Within r2SCAN meta-GGA, monoclinic Ta2V4N3 [C2/m] is found to have an average nearest-neighbor distance around Ta (CN = 3) of 2.096 Å and an average nearest-neighbor distance around V (CN = 3) of 2.022 Å.

Within r2SCAN meta-GGA, monoclinic TaNbGaB [Cm] is found to have an average nearest-neighbor distance around Ta (CN = 3) of 2.224 Å and an average nearest-neighbor distance around Nb (CN = 3) of 2.228 Å.